Calculated properties

When Ba3Rh2In (space group P21/c) is calculated with DFT (r2SCAN), the volume is 33.2 Å^3/atom.
When SrCu4Ga2 (space group I4/mcm) is calculated with DFT (r2SCAN), the volume is 16.2 Å^3/atom.
We ran DFT (r2SCAN) on MoFe<sub>3</sub> (space group Pm-3n) and found that its volume is 12.7 Å^3/atom.
We ran DFT (r2SCAN) on Pt<sub>2</sub>AuZn<sub>7</sub> (space group P3m1) and found that its volume is 16.3 Å^3/atom.
We ran DFT (r2SCAN) on diiron silicide (Fe<sub>2</sub>Si) (space group Pnma) and found that its volume is 11.4 Å^3/atom.
We ran DFT (r2SCAN) on SrCu<sub>4</sub>Sn (space group F-43m) and found that its volume is 16.6 Å^3/atom.
We ran r2SCAN+rVV10 on TbErSe<sub>2</sub>Br<sub>2</sub> (space group Pmm2) and found that its volume is 30.2 Å^3/atom.
We ran DFT (r2SCAN) on Mo<sub>2</sub>CuAl<sub>5</sub> (space group P4/mmm) and found that its volume is 14.5 Å^3/atom.